Computed values

Task: estimate the r²SCAN result for Ba3MgSi2O8 (C2/c) (no spin).
Answer: formation energy -3.2 eV/atom

Task: estimate the HSE06 result for SrCeGd11Cu3O24 (P1).
Answer: formation energy -2.9 eV/atom

Task: estimate the r²SCAN result for Ga2Ir (#225).
Answer: formation energy -0.4 eV/atom

Q: What does r²SCANh give for ZrGa6CdCu16B8S32 (#82)?
A: The formation energy is -0.6 eV/atom.